DFT results

Crystal  Symmetry  Theory  Remark  Result
MgZn4S5  I-4m2  RS-DDH+SOC  -  calculated band-gap energy 3.8 eV
ordered PbZnS<sub>0.5</sub>Se<sub>1.5</sub>  Pm, monoclinic  r²SCAN  doubtful: it relaxed to a cell whose proportions differ from the given one's by over 8%  average volume per atom 26 Å³ per atom
HfZrTa2N2  Imma  BEEF-vdW  -  ΔE<sub>f</sub> -1.1 eV atom⁻¹
Zr3Se2Te4  P-3m1  HSE06+D3(BJ)  -  average volume per atom 26 Å³ per atom
ordered Hf<sub>1.5</sub>Zr<sub>0.5</sub>Sn  P-4m2, tetragonal  HSE12s  -  average volume per atom 23 Å³ per atom
Cd3Sn2Se4Te  R3m  r²SCAN  -  D<sub>calc</sub> 6.588 g/cm3; average nearest-neighbor distance 2.926 angstrom; cell length a 4.182 angstrom; lattice constant c 50.82 angstrom; Cd-site bond length averaged over the 6 nearest neighbours 2.924 angstrom
AlGaCu<sub>4</sub>TiSc  P4/mmm, tetragonal  r²SCAN  -  room-temperature resistivity 15 μΩ cm
B<sub>2</sub>Al<sub>2</sub>PAs<sub>3</sub>  Cm, monoclinic  r2SCAN+D3(BJ)  -  direction-averaged hole mass m<sub>h</sub> (harmonic mean) 0.317 mₑ
HfIrPdIn  F-43m  r²SCAN  -  D<sub>calc</sub> 14.23 g/cm3; average nearest-neighbor distance 2.820 angstrom; cell length a 6.513 angstrom; Pd-site bond length averaged over the 8 nearest neighbours 2.820 angstrom
PdFeScZr  I4/mmm, tetragonal  vdW-DF-cx  doubtful: it includes the strain energy of another functional's geometry  ΔE<sub>f</sub> -0.5 eV atom⁻¹
MgMoZr<sub>2</sub>  P4/mmm, tetragonal  SCAN  -  density of states within about 0.2 eV of the Fermi energy 0.890 states/eV per atom; Fermi-surface average of v<sub>F</sub> 3.376 10⁵ m/s
ordered PdTe<sub>0.75</sub>Se<sub>1.25</sub>  P3m1, trigonal  PBEsol  -  density of states within about 0.4 eV of the Fermi energy 0.425 states/eV per atom; G<sub>VRH</sub> 30.41 GPa; E<sub>Hill</sub> 80.41 GPa; highest phonon frequency at q = 0 for the cell used in the calculation 211.5 cm⁻¹; energy of mixing ΔE<sub>mix</sub> (reference states: PdTe<sub>2</sub> and PdSe<sub>2</sub>, both in space group P-3m1) 0.979 meV/atom; Poisson's ratio (Hill) 0.322